First-principles data

## the second transition state in the aqueous cleavage of the Sn-O bond of Sn(OH)3-OSn(OH)3 (a cluster model of SnO2) by HF2⁻, 4 further explicit waters, etchant at 1 mol/L, a path on which the metal first binds the new group; at this point: Sn-F forms and H transfer
ωB97M-V/SMD//B3LYP-D4 results
Wiberg bond index of the Sn–O bond to the leaving group: 0.44
IAO partial charge of the central Sn: 2.00 e
q_IAO(leaving O): -0.87 e
forming-bond Sn–F Wiberg index: 0.07